Simulation summary

| compound | symmetry | method | result |
|---|---|---|---|
| YAu₂Al₄ | Pnma | DFT-r2SCAN | states at the Fermi level per eV per atom of its element (Y 4d) 0.46; states at the Fermi level per eV per atom of its element (Au 5d) 0.040; states at the Fermi level per eV per atom of its element (Al 3p) 0.18 |
| RuPt₂Al₃ | P4/mmm | DFT-r2SCAN | states at the Fermi level per eV per atom of its element (Ru 4d) 0.23; states at the Fermi level per eV per atom of its element (Pt 5d) 0.19; states at the Fermi level per eV per atom of its element (Al 3p) 0.15 |
| LaY2Ni | P4/mmm | DFT-r2SCAN | states at the Fermi level per eV per atom of its element (La 5d) 1.64; states at the Fermi level per eV per atom of its element (La 4f) 0.17; states at the Fermi level per eV per atom of its element (Y 4d) 0.81; states at the Fermi level per eV per atom of its element (Ni 3d) 0.49 |
| MgFeRh₁₄ | P4/mmm | DFT-r2SCAN | states at the Fermi level per eV per atom of its element (Fe 3d) 0.49; states at the Fermi level per eV per atom of its element (Rh 4d) 1.09 |
| Mn₅Si₃ | I4/mcm | DFT-r2SCAN | states at the Fermi level per eV per atom of its element (Mn 3d) 0.58; states at the Fermi level per eV per atom of its element (Si 3p) 0.16 |
| Ba6Ir2In | Immm | DFT-r2SCAN | states at the Fermi level per eV per atom of its element (Ba 5d) 0.36; states at the Fermi level per eV per atom of its element (Ir 5d) 0.38; states at the Fermi level per eV per atom of its element (In 5s) 0.013; states at the Fermi level per eV per atom of its element (In 5p) 0.91 |
| Rh₂IrGe₄ | C2/m | DFT-r2SCAN | states at the Fermi level per eV per atom of its element (Rh 4d) 0.37; states at the Fermi level per eV per atom of its element (Ir 5d) 0.32; states at the Fermi level per eV per atom of its element (Ge 4s) 0.032; states at the Fermi level per eV per atom of its element (Ge 4p) 0.28 |
| Sc₂WFe₃ | P6₃/mmc | DFT-r2SCAN | states at the Fermi level per eV per atom of its element (Sc 3d) 0.81; states at the Fermi level per eV per atom of its element (W 5d) 0.71; states at the Fermi level per eV per atom of its element (Fe 3d) 0.68 |
| TiAu₃Zn₂ | P4/mmm | DFT-r2SCAN | states at the Fermi level per eV per atom of its element (Ti 3d) 1.24; states at the Fermi level per eV per atom of its element (Au 5d) 0.085; states at the Fermi level per eV per atom of its element (Zn 3d) 0.005 |
| CrTi₂S₄ | C2/m | DFT-r2SCAN | states at the Fermi level per eV per atom of its element (Cr 3d) 0.32; states at the Fermi level per eV per atom of its element (Ti 3d) 0.74; states at the Fermi level per eV per atom of its element (S 3p) 0.066 |
| Ba₂ScTaSe₆ | R-3m | r²SCAN+rVV10 | states at the Fermi level per eV per atom of its element (Ba 5d) 0.002; states at the Fermi level per eV per atom of its element (Sc 3d) 0.014; states at the Fermi level per eV per atom of its element (Ta 5d) 0.026; states at the Fermi level per eV per atom of its element (Se 4p) 0.022 |
| Cs₅NpO₅ | C2/m | r²SCAN+U | states at the Fermi level per eV per atom of its element (Np 6d) 0.00; states at the Fermi level per eV per atom of its element (Np 5f) 0.004; states at the Fermi level per eV per atom of its element (O 2p) 0.003 |
| PdPt₅Zn₂ | Pbam | DFT-r2SCAN | states at the Fermi level per eV per atom of its element (Pd 4d) 0.91; states at the Fermi level per eV per atom of its element (Pt 5d) 1.01; states at the Fermi level per eV per atom of its element (Zn 3d) 0.023 |
| Zn2Ga6Sn | C2/m | DFT-r2SCAN | states at the Fermi level per eV per atom of its element (Zn 3d) 0.011; states at the Fermi level per eV per atom of its element (Ga 4s) 0.081; states at the Fermi level per eV per atom of its element (Ga 4p) 0.29; states at the Fermi level per eV per atom of its element (Sn 5s) 0.066; states at the Fermi level per eV per atom of its element (Sn 5p) 0.43 |
| Ca₂CoIr₂ | Immm | DFT-r2SCAN | states at the Fermi level per eV per atom of its element (Ca 3d) 0.12; states at the Fermi level per eV per atom of its element (Co 3d) 0.32; states at the Fermi level per eV per atom of its element (Ir 5d) 0.52 |
| Ca6Au2N | P21/c | DFT-r2SCAN | states at the Fermi level per eV per atom of its element (Ca 3d) 0.35; states at the Fermi level per eV per atom of its element (Au 5d) 0.025; states at the Fermi level per eV per atom of its element (N 2p) 0.099 |
| MgPtAuIn | P4mm | DFT-r2SCAN | states at the Fermi level per eV per atom of its element (Pt 5d) 0.24; states at the Fermi level per eV per atom of its element (Au 5d) 0.064; states at the Fermi level per eV per atom of its element (In 5s) 0.11; states at the Fermi level per eV per atom of its element (In 5p) 0.30 |
| FeRhAs | P2₁/m | DFT-r2SCAN | states at the Fermi level per eV per atom of its element (Fe 3d) 0.33; states at the Fermi level per eV per atom of its element (Rh 4d) 0.23; states at the Fermi level per eV per atom of its element (As 4s) 0.019; states at the Fermi level per eV per atom of its element (As 4p) 0.13 |
| Mg3Rh2IrIn3 | P-62m | DFT-r2SCAN | states at the Fermi level per eV per atom of its element (Rh 4d) 0.58; states at the Fermi level per eV per atom of its element (Ir 5d) 0.33; states at the Fermi level per eV per atom of its element (In 5s) 0.091; states at the Fermi level per eV per atom of its element (In 5p) 0.51 |
| SrAg6Sb2 | P4/mmm | DFT-r2SCAN | states at the Fermi level per eV per atom of its element (Sr 4d) 0.24; states at the Fermi level per eV per atom of its element (Ag 4d) 0.048; states at the Fermi level per eV per atom of its element (Sb 5s) 0.043; states at the Fermi level per eV per atom of its element (Sb 5p) 0.53 |
| YRhSn₃ | I4mm | DFT-r2SCAN | states at the Fermi level per eV per atom of its element (Y 4d) 0.38; states at the Fermi level per eV per atom of its element (Rh 4d) 0.29; states at the Fermi level per eV per atom of its element (Sn 5s) 0.052; states at the Fermi level per eV per atom of its element (Sn 5p) 0.21 |
| FeIrSi | Pnma | DFT-r2SCAN | states at the Fermi level per eV per atom of its element (Fe 3d) 1.00; states at the Fermi level per eV per atom of its element (Ir 5d) 0.40; states at the Fermi level per eV per atom of its element (Si 3p) 0.16 |
| Ti₂CoNiPt₂Al₂ | P-4m2 | DFT-r2SCAN | states at the Fermi level per eV per atom of its element (Ti 3d) 0.70; states at the Fermi level per eV per atom of its element (Co 3d) 0.13; states at the Fermi level per eV per atom of its element (Ni 3d) 0.87; states at the Fermi level per eV per atom of its element (Pt 5d) 0.25; states at the Fermi level per eV per atom of its element (Al 3p) 0.19 |
| ScCo₄Ga₈ | I4/mmm | DFT-r2SCAN | states at the Fermi level per eV per atom of its element (Sc 3d) 0.70; states at the Fermi level per eV per atom of its element (Co 3d) 1.15; states at the Fermi level per eV per atom of its element (Ga 4s) 0.027; states at the Fermi level per eV per atom of its element (Ga 4p) 0.23 |